## Mo3CrAl2C2 (P3m1), +4.5% shear strain between [1-100] and [11-20]
r²SCAN results
near-Fermi-level density of states (DOS, window half-width ≈ 0.2 eV): 0.596 states/eV per atom
strain energy: 10.71 meV/atom
σ_shear: 5.845 GPa

## MgCeRu₂P₂ (P3̄m1)
LDA results
near-Fermi-level density of states (DOS, window half-width ≈ 0.2 eV): 0.879 states/eV per atom

## HfPdNi2Si4 (Pm), +2.4% uniaxial strain along [001]
mBEEF results
near-Fermi-level density of states (DOS, window half-width ≈ 0.2 eV): 0.413 states/eV per atom

## RuFeZn₄ (Pmmm)
LDA results
near-Fermi-level density of states (DOS, window half-width ≈ 0.2 eV): 0.549 states/eV per atom
spin polarisation in the vicinity of the Fermi level: -27.66 %
largest atomic spin magnetic moment: 1.847 μ_B
M_orb for the most magnetic atomic species: 0.074 μ_B

## LaCuO3 (R-3c), -0.5% biaxial strain in the (0001) plane
TASK results
near-Fermi-level density of states (DOS, window half-width ≈ 0.2 eV): 0.243 states/eV per atom

## ZrSn₂ (P6₄22)
GGA-PBEsol results
near-Fermi-level density of states (DOS, window half-width ≈ 0.2 eV): 0.440 states/eV per atom

## Ti2PtCuAl2 (P-6m2), -1.6% uniaxial strain along [1-100]
HSE results
near-Fermi-level density of states (DOS, window half-width ≈ 0.2 eV): 0.571 states/eV per atom
strain energy: 2.719 meV/atom
uniaxial stress (+ tensile, − compressive): -3.606 GPa

## InYAl (P-62m), on the lattice of InYZn
mBEEF results
near-Fermi-level density of states (DOS, window half-width ≈ 0.2 eV): 0.538 states/eV per atom

## TaZnCd₂In₃ (C2/m), in the VZnCd₂In₃ lattice
r2SCAN+rVV10 results
near-Fermi-level density of states (DOS, window half-width ≈ 0.2 eV): 0.222 states/eV per atom

## Sc₂InAuSe₄ (P2/m)
GGA-PBEsol results
near-Fermi-level density of states (DOS, window half-width ≈ 0.2 eV): 0.132 states/eV per atom

## CaFeSi2 (Cmcm), at 2.5 GPa
GGA-PBEsol results
near-Fermi-level density of states (DOS, window half-width ≈ 0.2 eV): 0.737 states/eV per atom
largest atomic spin magnetic moment: 0.554 μ_B

## La₃Tl (Pm3̄m)
HSE results
near-Fermi-level density of states (DOS, window half-width ≈ 0.2 eV): 1.141 states/eV per atom
avg. Fermi velocity v_F: 3.407 10⁵ m/s

## MoCu3 (Pmmn)
optB88-vdW results
near-Fermi-level density of states (DOS, window half-width ≈ 0.2 eV): 0.867 states/eV per atom

## Ti₂ZrSe₂Te₄ (P3m1), (0001) biaxial strain, ε_∥ = +1.6%, ε_⊥ = 0
GGA-PBEsol results
near-Fermi-level density of states (DOS, window half-width ≈ 0.2 eV): 0.717 states/eV per atom

## VRuCoSi₃ (Pmm2)
GGA-PBEsol results
near-Fermi-level density of states (DOS, window half-width ≈ 0.2 eV): 0.538 states/eV per atom

## AgGaTe₂ (I4/mcm)
GGA-PBEsol results
near-Fermi-level density of states (DOS, window half-width ≈ 0.2 eV): 0.183 states/eV per atom